DFT results

At the PBEsol at r2SCAN's lattice level, the F_i defect in bixbyite In2O3 (C3 geometry, q = -1) shows a mean distance from F to 3 In neighbours (for the defect's F, 80-site cell, one k-point) of 2.222 Å.